DFT results

r2SCAN+rVV10 predicts that Rb3YAc2S6 (C2/m) has a nearest neighbours (Y–S) of 2.80 Å, a nearest neighbours (Ac–S) of 2.99 Å and a nearest neighbours (Rb–S) of 3.32 Å.
r2SCAN meta-GGA predicts that Pd2Ag2Zn (I4/mmm, No. 139) has a nearest neighbours (Pd–Zn) of 2.59 Å and a nearest neighbours (Pd–Ag) of 2.84 Å.
r2SCAN meta-GGA predicts that Ti4Cu3Ga2 (C2/m) has a nearest neighbours (Cu–Cu) of 2.46 Å, a nearest neighbours (Cu–Ga) of 2.60 Å and a nearest neighbours (Ti–Cu) of 2.60 Å.
r2SCAN+rVV10 gives Tb4Bi3 (I-43d) a nearest neighbours (Tb–Bi) of 3.14 Å.
r2SCAN meta-GGA predicts that Na2(SH)I (P21/m, No. 11) has a nearest neighbours (H–S) of 1.35 Å, a nearest neighbours (Na–S) of 2.88 Å and a nearest neighbours (Na–I) of 3.23 Å.
r2SCAN+rVV10 predicts that Ag2SbBr5 (Cm) has a nearest neighbours (Ag–Br) of 2.54 Å and a nearest neighbours (Sb–Br) of 2.55 Å.
r2SCAN meta-GGA predicts that ZnGe12Si16P3 (P1, No. 1) has a nearest neighbours (Si–P) of 2.28 Å, a nearest neighbours (Si–Si) of 2.33 Å, a nearest neighbours (Ge–P) of 2.35 Å, a nearest neighbours (Zn–Si) of 2.35 Å and a nearest neighbours (Ge–Si) of 2.37 Å.
r2SCAN+U+rVV10 gives FeW2Cl10 (C2/c, No. 15) a nearest neighbours (W–Cl) of 2.26 Å and a nearest neighbours (Fe–Cl) of 2.41 Å.
r2SCAN meta-GGA predicts that Hf8Sb2As (C2/m, No. 12) has a nearest neighbours (Hf–As) of 2.66 Å, a nearest neighbours (Hf–Hf) of 2.92 Å and a nearest neighbours (Hf–Sb) of 2.92 Å.
r2SCAN+rVV10 predicts that Cu5SeS2 (I4/mmm, No. 139) has a nearest neighbours (Cu–S) of 2.24 Å and a nearest neighbours (Cu–Se) of 2.65 Å.
r2SCAN meta-GGA predicts that YNiCuIn (F-43m) has a nearest neighbours (Ni–In) of 2.83 Å, a nearest neighbours (Y–Cu) of 2.83 Å and a nearest neighbours (Y–Ni) of 2.83 Å.
r2SCAN meta-GGA gives Au4SnSb (C2/m, No. 12) a nearest neighbours (Au–Sb) of 2.85 Å, a nearest neighbours (Au–Au) of 2.89 Å and a nearest neighbours (Au–Sn) of 2.89 Å.
r2SCAN meta-GGA gives Ca2RhPd3Sn4 (P-4m2, No. 115) a nearest neighbours (Pd–Sn) of 2.61 Å, a nearest neighbours (Rh–Sn) of 2.63 Å and a nearest neighbours (Ca–Pd) of 3.36 Å.
r2SCAN meta-GGA gives Na3NpS4 (P2/c, No. 13) a nearest neighbours (Np–S) of 2.55 Å and a nearest neighbours (Na–S) of 2.79 Å.
r2SCAN meta-GGA predicts that Ba2CoIrGa6 (R-3m) has a nearest neighbours (Co–Ga) of 2.35 Å, a nearest neighbours (Ir–Ga) of 2.47 Å and a nearest neighbours (Ba–Ga) of 3.41 Å.
r2SCAN meta-GGA predicts that aluminium oxide (Al2O3) (C2/m, No. 12) has a nearest neighbours (Al–O) of 1.74 Å.
r2SCAN meta-GGA gives Ca2RhPtP2 (Pmc21, No. 26) a nearest neighbours (Rh–P) of 2.21 Å, a nearest neighbours (Pt–P) of 2.28 Å and a nearest neighbours (Ca–P) of 2.97 Å.
r2SCAN+rVV10 gives C13H13F3O2 (P-1, No. 2) a nearest neighbours (H–O) of 0.99 Å, a nearest neighbours (C–H) of 1.08 Å, a nearest neighbours (C–O) of 1.22 Å, a nearest neighbours (C–F) of 1.34 Å and a nearest neighbours (C–C) of 1.39 Å.
r2SCAN+rVV10 predicts that La6Ge2AsSe3 (C2/m, No. 12) has a nearest neighbours (La–Ge) of 3.01 Å, a nearest neighbours (La–As) of 3.05 Å and a nearest neighbours (La–Se) of 3.12 Å.
r2SCAN meta-GGA gives TlPm(SeO3)2 (C2/c, No. 15) a nearest neighbours (Se–O) of 1.69 Å, a nearest neighbours (Pm–O) of 2.41 Å and a nearest neighbours (Tl–O) of 2.78 Å.
r2SCAN+rVV10 gives ZnAl2Te2Se2 (C2, No. 5) a nearest neighbours (Al–Se) of 2.41 Å, a nearest neighbours (Zn–Se) of 2.50 Å and a nearest neighbours (Al–Te) of 2.60 Å.
r2SCAN meta-GGA gives YMg5Au6 (P2/m, No. 10) a nearest neighbours (Mg–Au) of 2.79 Å and a nearest neighbours (Y–Au) of 2.95 Å.
r2SCAN+rVV10 predicts that TlAuUS3 (Cmcm, No. 63) has a nearest neighbours (Au–S) of 2.35 Å, a nearest neighbours (U–S) of 2.70 Å and a nearest neighbours (Tl–S) of 3.15 Å.
r2SCAN+rVV10 gives Cs3Ag2PbBr9 (P-3m1, No. 164) a nearest neighbours (Ag–Br) of 2.69 Å, a nearest neighbours (Pb–Br) of 2.84 Å and a nearest neighbours (Cs–Br) of 3.82 Å.
r2SCAN meta-GGA gives MgZrAu2 (Fm-3m) a nearest neighbours (Mg–Au) of 2.90 Å and a nearest neighbours (Zr–Au) of 2.90 Å.
r2SCAN meta-GGA gives SrCaPdPt (Amm2, No. 38) a nearest neighbours (Pd–Pt) of 2.75 Å, a nearest neighbours (Ca–Pd) of 3.05 Å and a nearest neighbours (Sr–Pt) of 3.08 Å.
r2SCAN meta-GGA gives Pd3Au4Bi (I4/mmm) a nearest neighbours (Pd–Au) of 2.81 Å and a nearest neighbours (Pd–Bi) of 2.90 Å.
r2SCAN+rVV10 gives La3N (P63/mcm, No. 193) a nearest neighbours (La–N) of 2.55 Å.
r2SCAN meta-GGA predicts that LiCeZrS4 (Imma, No. 74) has a nearest neighbours (Li–S) of 2.46 Å, a nearest neighbours (Zr–S) of 2.56 Å and a nearest neighbours (Ce–S) of 2.81 Å.
r2SCAN meta-GGA gives Ti8SnBi2 (C2/m) a nearest neighbours (Ti–Ti) of 2.74 Å, a nearest neighbours (Ti–Sn) of 2.83 Å and a nearest neighbours (Ti–Bi) of 2.84 Å.
r2SCAN+rVV10 predicts that Sc2CF2 (R-3m, No. 166) has a nearest neighbours (Sc–F) of 2.19 Å and a nearest neighbours (Sc–C) of 2.27 Å.
r2SCAN+U predicts that LiCuCo3O8 (C2/m, No. 12) has a nearest neighbours (Co–O) of 1.85 Å, a nearest neighbours (Cu–O) of 1.86 Å and a nearest neighbours (Li–O) of 2.11 Å.